Task: estimate the optB88-vdW//r²SCAN+rVV10 result for the reaction O-H* + RuO4 → O-RuO3(OH)* on methyl-functionalized amorphous SiO₂ (model of SiOCH) with 2.8 Si-CH₃/nm² and 1.4 OH/nm² (1.45 nm² surface unit cell) (remark: r2SCAN+rVV10 missed its lab check on barriers; a lower, reacted state exists; one patch of a glass that a learned potential made; the slab may have a lower form).
Answer: barrier height measured from the adsorbed state 1.38 eV

Task: estimate the ωB97M-V//r²SCAN+rVV10 result for the reaction H2(g) + Cl* → H* + HCl(g) (exchange with a surface group; the two bonds swap partners) at a surface Si atom on Cl-covered Si(001)-2×1 (surface cell area 2.36 nm²) (remark: not checked against measurements).
Answer: ΔE‡ (from the adsorbed state) 2.08 eV, apparent activation energy (TS relative to the separated reactants) 2.04 eV and reverse reaction barrier relative to the adsorbed product state 1.45 eV